DFT results

Compound	Functional	Remark	Segregation energy from the energetically most favorable site in bulk molybdenum (negative if exothermic) [eV]
O GB diffusion in bcc Mo (along the Σ3(112)[1-10] STGB)	PBEsol	the same calculation in r2SCAN missed its lab check	-1.59